Simulation summary

a-TiO2 with an OH site density of 4.1 sites/nm², H2 adsorbed on a full inhibitor layer of acetylacetone (enol) (bound by Hacac + OH* → C5H7O2* + H2O; 2.0 per nm²), surface cell area 1.46 nm², p = 10 Pa
functional: transition-state theory on optB88-vdW//r²SCAN+rVV10
remark: r2SCAN+rVV10 missed its lab check on layers' densities and losses; one patch of a glass that a learned potential made
log10 of the equilibrium fractional coverage by the intact molecule, ignoring reactions (250 °C): -7.4

a-Al2O3 with an OH site density of 7.2 sites/nm², dimethylbis(methylcyclopentadienyl)hafnium adsorbed, surface cell area 2.22 nm², p = 10 Pa
functional: transition-state theory on optB88-vdW//r²SCAN+rVV10
remark: not checked against measurements; includes a surface proton's move; one patch of a glass that a learned potential made; the slab has a lower form
log10 of the equilibrium fractional coverage by the intact molecule, ignoring reactions (250 °C): -3.5